DFT results

Crystal; System; Method; Remark; Ruthenium-carbon distance in the activated complex (bond being broken) [angstrom]; ν‡ (magnitude of the imaginary frequency, fixed slab) [cm-1]; Transition-state net Bader charge of the adsorbate [e]; Zero-point vibrational energy correction to the forward reaction barrier [eV]
the reaction Ru(chd)(CO)3* → Ru(chd)(CO)2* + CO* on Ru(10-15); chd: 1,3-cyclohexadiene; rev-vdW-DF2; it probably has a faster way to split; 2.48; 187; -1.60; -0.02